DFT results

Crystal & Symmetry & Case & Theory & Remark & Result & experiment \\
\hline
CaCd3In4 & P4/mmm & wavelength: 532, thickness: 10 & PBE, from the optical spectrum & - & Drude plasma frequency 6.35 eV & - \\
cubic Rb2LiLaF6 & Fm-3m & - & DFT-r2SCAN & - & density ρ 4.25 g/cc; formation energy ΔEcp relative to the most competing phases 88 meV per atom; cohesion energy 4.75 eV atom⁻¹ & - \\
hexagonal SrZnOSe & P63mc & - & DFT-r2SCAN & without LO-TO splitting & highest-frequency Γ mode without LO–TO splitting 604 cm^-1 & - \\
orthorhombic NaLi3I4 & Pca21 & - & r²SCAN+rVV10 & without LO-TO splitting & highest-frequency Γ mode without LO–TO splitting 332 cm^-1 & - \\
hexagonal LuPdAs & P63mc & - & DFT-r2SCAN & - & formation energy per atom -1.18 eV atom⁻¹ & - \\
MgPt4Al4 & R-3m & - & DFT-PBE & - & magnetic moment per atom 0.00 μB/atom & - \\
hexagonal YHS & P-6m2 & temperature: 300, bands: hse06, carriers: holes, doping: 19 & derived from HSE06 and from r²SCAN's bands fitted to HSE06's (with spin-orbit coupling) & - & calculated band gap in the presence of spin-orbit coupling 2.47 eV & - \\
tetragonal AgAlTe2 & I-42d & - & r²SCAN+rVV10 with independent particles and HSE06's gap & - & high-frequency dielectric constant ε∞ in the independent-particle approximation 7.42; spread in the absorption edge across light polarizations 0.18 eV; optical absorption coefficient α at 589 nm 0.00 per μm & - \\
tetragonal HfAu4 & I4/m & - & linear response in PBEsol & - & λ 0.18 & - \\
monoclinic Pb7O4(BO3)Br3 & C2/c & - & DFT-HSE06 & - & calculated smallest direct band-gap energy Eg,dir 2.85 eV & - \\
orthorhombic Li4GeSi & Amm2 & - & DFT-r2SCAN & - & spin polarization P of the electric current (P < 0 for minority spin) 0.0 %; plasma frequency anisotropy ωp,max/ωp,mid 2.1 & - \\
tetragonal Na2C2O4 & I41/amd & - & DFT-HSE06 & - & calculated band-gap energy 6.18 eV & - \\
Cr2O3 & R-3c & - & r²SCAN+U+rVV10 & - & calculated band-gap energy 3.04 eV & band gap = 3.5 eV (eskolaite) \\
hexagonal ZnWN2 & P63/mmc & - & DFT-HSE06 & - & magnetic moment per atom 0.00 μB/atom & - \\
orthorhombic KAuS & Pmma & - & DFT-r2SCAN & - & formation energy per atom -0.84 eV atom⁻¹ & - \\
β-CuSCN & P63mc & - & DFT-r2SCAN & - & optical permittivity ε_opt 4.67 & - \\